formula	space group	case	method	remark	Ge 2p BE shift referenced to the germanium-on-aluminum defect with charge +1 [eV]
wurtzite AlN	P63mc	Ge_Al-Ge_Al complex, charge 0, atom: Ge with 4 N at 1.81 to 1.89 Å, part of the defect	PBEsol ΔSCF on r²SCAN geometries	such values missed their lab check	-0.75